First-principles data

hexagonal MoReS4 (P-6m2) was studied in rev-vdW-DF2, where its magnetization M equals 0.05 μB/atom.
Within GGA-PBE, orthorhombic FeCoNi2 (Pmm2) (+1% strain along the [001] axis, no transverse cell relaxation) is found to have a magnetization M of 1.43 μB/atom.